Simulation summary

At the a mean-field microkinetic model on optB88-vdW//rev-vdW-DF2 (worse than guessing on published processes) level, two-step (AB) thermal ALD of Mo on single-crystal Mo(110), A = MoO$_{2}$F$_{2}$, B = B$_{2}$H$_{6}$ (doses: 10 Pa for 2 s then 100 Pa for 10 s, with 5 s purges) (remark: this model missed its lab check; saturation is unsure, as dense layers rebuild the surface; no growth of Mo, with solid B favoured; that may be false, as this functional puts deposition too far uphill) shows a net areal density of Mo atoms added per cycle at 300 °C of 0.00 atoms/nm² and a net areal density of Mo atoms added per cycle at 400 °C of 0.00 atoms/nm².